Computed values

At the DFT (r2SCAN) level, Ni substituting for Al (next to 10 Al and 3 Co) in Co2Al5 (space group P63/mmc, No. 194) (1 in 20) shows a lattice constant a of 7.554 Å, a lattice constant c of 7.493 Å, a mean distance from the doped site to its 13 nearest neighbours of 2.727 Å and a change in volume per atom of -1.379 %. At the DFT (PBE) level, SnSi2 (space group Imma) shows a lattice constant a of 4.069 Å, a lattice constant b of 12.44 Å, a lattice constant c of 5.874 Å, a density of 3.906 g/cm³, a mean distance to the nearest neighbour of 2.452 Å and a shortest distance between two atoms other than H of 2.369 Å.